DFT results

| Formula | Functional | abs(ε_barrier) [%] |
|---|---|---|
| In4PAs3 on Al3GaSb4 at −1% strain, cation first, with Ge–Ge pairs | DFT (PBEsol) | 0.833 |